## AlSb (No. 205)
DFT (r2SCAN) results
remark: doubtful: it includes the strain energy of another functional's geometry
energy of formation: -0.12 eV per atom
experiment: AlSb (sphalerite, F-43m): formation enthalpy -12.44 kcal/mol (298 K, extrapolated from 800 K with constant ΔCp, solid-electrolyte emf)

## PbAl$_2$ZnO$_6$ (No. 187)
DFT-PBE results
energy of formation: -1.43 eV per atom